Crystal  Symmetry  System  Method  Remark  Result
K3Cl2I  P-3m1  -  PBEsol  -  bulk modulus 16 GPa
CuAl2O4  I41/amd, no. 141  Cd substituting for Cu (CdCu), 1 in 4  SCAN+rVV10  -  density of states within about 0.4 eV of the Fermi level 0.199 states/eV per atom; spin polarisation near the Fermi level -96.49 %; net spin moment of the cell 3 μB; largest spin moment on one atom 0.766 μB
MgZn2P2  -  (11-20) surface slab, about 8 Å thick (on the ordered crystal's own axes)  PBEsol  -  lattice constant a 6.431 Å; lattice constant b 6.751 Å; mean distance to the nearest neighbour 2.424 Å; height between the outermost atoms 6.124 Å
barite-type TlO4Cl (001)  -  11.2 Å film  HSE06  -  mean distance to the nearest neighbour 1.699 Å; distance between the film's outermost nuclei 10.39 Å; shortest distance between two atoms 1.424 Å
1T-VS2  -  Ta substituting for vanadium (Ta_V), 1 in 9  LDA  doubtful: it includes the strain energy of another functional's geometry  substitution energy -0.30 eV
ZrTi2Sn2S10  P3m1, no. 156  neutral S vacancy defect (VS) (site 7 of 10), 45-atom cell, from the pure elements  r²SCAN+rVV10  -  defect formation energy 2.01 eV
Nb2NiGe2 (100)  C2/m, no. 12  8.6 Å film  r²SCAN+rVV10  -  work function 4.34 eV
BaSr2CaSe4  P2/m, no. 10  neutral Ca on the Sr site (CaSr) (site 1 of 2), 32-atom cell, from the pure elements  PET-OMat-S (machine-learned potential)  -  defect formation energy 0.32 eV
Cu2HgGeS2Se2 (110)  Fmm2, no. 42  14.0 Å film  HSE12  -  electron affinity 4.78 eV
SbTe  P-3m1  Mo substituting for Sb (site 1 of 3), 1 in 18  HSE06+D3(BJ)  doubtful  substitution energy 0.13 eV
BaVS2O8  R-3, no. 148  -  r²SCAN0  -  computed widest gap near the Fermi level 5.972 eV; computed gap between filled and empty levels 5.972 eV; largest spin moment on one atom 2.506 μB
SrMnSi  -  (100) surface slab, about 10 Å thick (on the ordered crystal's own axes), with Ca for the outermost Sr  HSE12  -  computed band gap 0.00 eV
Ag4TeO4S  P213, no. 198  I substituting for S (IS), 1 in 4  HISS  doubtful  computed widest gap near the Fermi level 1.284 eV
Ti2PBi  P63/mmc, no. 194  -  r2SCAN  -  energy of formation -0.86 eV per atom
RuIr2Cu2Al4  C2, no. 5  Fe substituting for Ru (FeRu), 1 in 4  r2SCAN  -  substitution energy -0.57 eV
NbW2  P-3m1  (10-10) surface, 15.6 Å film  r²SCAN+SOC  doubtful: it includes the strain energy of another functional's geometry  surface energy 3.54 J/m²